Calculated properties

- tetragonal NiTa4Si (P4/mcc, #124): DFT (r2SCAN) absolute value of the nuclear quadrupole coupling constant of nickel 19.8 MHz, highest zero-field quadrupole resonance frequency of the Ni nuclei 9.90 MHz, electric field gradient V_zz at Si 3.45 ×10²¹ V/m², Si-site field-gradient asymmetry parameter 0.00
- Y4Sb2AsS (P2/m): r2SCAN+rVV10 absolute value of the nuclear quadrupole coupling constant of sulfur 2.00 MHz, highest zero-field quadrupole resonance frequency of the S nuclei 1.15 MHz
- orthorhombic Zn2MgSr2 (Immm, #71): DFT (r2SCAN) absolute value of the nuclear quadrupole coupling constant of magnesium 6.89 MHz, highest zero-field quadrupole resonance frequency of the Mg nuclei 2.07 MHz, electric field gradient V_zz at Zn 2.56 ×10²¹ V/m², Zn-site field-gradient asymmetry parameter 0.40, absolute value of the nuclear quadrupole coupling constant of zinc 7.56 MHz, highest zero-field quadrupole resonance frequency of the Zn nuclei 2.20 MHz
- triclinic MgCu2Si4O12 (P-1, #2): DFT (r2SCAN) absolute value of the nuclear quadrupole coupling constant of magnesium 10.3 MHz, highest zero-field quadrupole resonance frequency of the Mg nuclei 2.74 MHz
- MgRuAl (I4mm): DFT (r2SCAN) absolute value of the nuclear quadrupole coupling constant of ruthenium 61.7 MHz, highest zero-field quadrupole resonance frequency of the Ru nuclei 18.5 MHz, electric field gradient V_zz at Al 2.13 ×10²¹ V/m², Al-site field-gradient asymmetry parameter 0.00, absolute value of the nuclear quadrupole coupling constant of aluminum 7.56 MHz, highest zero-field quadrupole resonance frequency of the Al nuclei 2.27 MHz
- orthorhombic InMn2O5 (Cmcm, #63): r2SCAN+U absolute value of the nuclear quadrupole coupling constant of indium 63.6 MHz, highest zero-field quadrupole resonance frequency of the In nuclei 10.5 MHz
- orthorhombic NiHo5Sb2 (Pnma, #62): r2SCAN+rVV10 absolute value of the nuclear quadrupole coupling constant of antimony 73.2 MHz, highest zero-field quadrupole resonance frequency of the Sb nuclei 20.2 MHz
- orthorhombic Ga4CoSc (Cmcm, #63): DFT (r2SCAN) absolute value of the nuclear quadrupole coupling constant of cobalt 27.9 MHz, highest zero-field quadrupole resonance frequency of the Co nuclei 5.89 MHz
- BaGa2Br8 (P2/c): r2SCAN+rVV10 absolute value of the nuclear quadrupole coupling constant of gallium 3.18 MHz, highest zero-field quadrupole resonance frequency of the Ga nuclei 1.74 MHz
- monoclinic PdSrIO6 (C2, #5): DFT (r2SCAN) absolute value of the nuclear quadrupole coupling constant of iodine 60.9 MHz, highest zero-field quadrupole resonance frequency of the I nuclei 17.7 MHz
- monoclinic CoMn3AsP3 (Pm, #6): DFT (r2SCAN) absolute value of the nuclear quadrupole coupling constant of arsenic 81.1 MHz, highest zero-field quadrupole resonance frequency of the As nuclei 43.0 MHz
- tetragonal Ga4CuIr3La2 (P-4m2, #115): DFT (r2SCAN) absolute value of the nuclear quadrupole coupling constant of copper 23.7 MHz, highest zero-field quadrupole resonance frequency of the Cu nuclei 11.8 MHz